| Formula | Symmetry | Method | Heat of formation [eV per atom] |
|---|---|---|---|
| LaY2Te4 | Cmcm | r2SCAN+rVV10 | -1.73 |
| BaInF5 | P212121 | r2SCAN | -3.42 |
| cubic Rh₃ZrB | Pm3̄m, #221 | r2SCAN+rVV10 | -0.79 |
| monoclinic Bi₃SbTe₂ | C2/c, #15 | r2SCAN+rVV10 | -0.05 |
| monoclinic NbMg₂N₃ | C2/c, #15 | MS2 | -1.09 |
| Nb2Mn3Co | P63/mmc | r2SCAN | -0.08 |
| monoclinic Sr₂O₂F₂ | C2/m, #12 | r2SCAN | -3.10 |
| monoclinic V₂TlTe₄ | C2/m, #12 | r2SCAN+rVV10 | -0.48 |
| monoclinic Ga₂Ge₂O₇ | P2₁/c, #14 | HSE06 | -1.78 |
| rhombohedral CaCs₄Cl₆ | R3̄c, #167 | r2SCAN+rVV10 | -2.49 |
| orthorhombic Ge₂Te₂Se | Fdd2, #43 | r2SCAN+rVV10 | -0.12 |
| rhombohedral La₃Ba₅Te₈ | R3̄m, #166 | r2SCAN | -1.98 |
| tetragonal InHg₂CuS₄ | I4̄, #82 | r2SCAN | -0.43 |
| ScZr4Te4 | I4/m | r2SCAN+rVV10 | -0.95 |
| orthorhombic CuNiEr | Imma, #74 | r2SCAN | -0.32 |
| Tb2Ni2Al | Cmmm | r2SCAN | -0.49 |